compound  case  functional  remark  result
near-interface Ga dangling bond (three N neighbours) with an extra Cl, SiO2 on polar-face Al0.25Ga0.75N  0.6 Å inside Al0.25Ga0.75N from interface 1, where its (0001) metal face meets SiO2  HISS  one site in one model; a metastable level in HSE06; a lower structure may be missing; the passivant also bonds to other atoms; a nearby site is lower; a lower state of another sort isn't counted; the same calculation in HSE06 missed its lab check  trap energy E_T − E_V for the -1/-2 transition, with respect to the Al0.25Ga0.75N valence band 4.50 eV
an Al vacancy near the interface of Si3N4 on the polar faces of Al0.25Ga0.75N  3.2 Å into the Al0.25Ga0.75N from interface 1, the metal face, (0001), of Al0.25Ga0.75N against Si3N4, at a site bonded to 4 N  HSE06 hybrid DFT  one site in one model; the defect moves or rebonds away from this site; this method missed its lab check  trap energy E_T − E_V for the 0/-1 transition, with respect to the Al0.25Ga0.75N valence band 1.42 eV; conduction band minimum of Al0.25Ga0.75N minus the (0/-1) charge transition level 2.30 eV; E_t − E_v (0/-1), a-Si3N4 0.64 eV; conduction band minimum of amorphous Si3N4 minus the (0/-1) charge transition level 3.81 eV; trap energy E_T − E_V for the -1/-2 transition, with respect to the Al0.25Ga0.75N valence band 1.82 eV; conduction band minimum of Al0.25Ga0.75N minus the (-1/-2) charge transition level 1.90 eV